Simulation summary

We ran HSE06 on a pair made of a lithium atom occupying an aluminum lattice site and hydrogen in an interstitial position in AlN (aluminium nitride) (charge 0, spin 1/2, about Cs symmetry, nucleus: N with 4 Al at 1.88 to 1.90 Å, 2.9 Å from the atom with the most spin, mean of 2 alike) and found that its net p spin on the atom (in its PAW sphere) is 0.033 electrons. We ran HSE06 on Pb on Hf's site in monoclinic HfO2 (P21/c) (charge +1, spin 1/2, about C1 symmetry, nucleus: O with 2 Hf at 2.05 to 2.16 Å and 1 Pb at 2.10 Å, 2.85 Å from the atom with the most spin) and found that its net p spin on the atom (in its PAW sphere) is 0.020 electrons.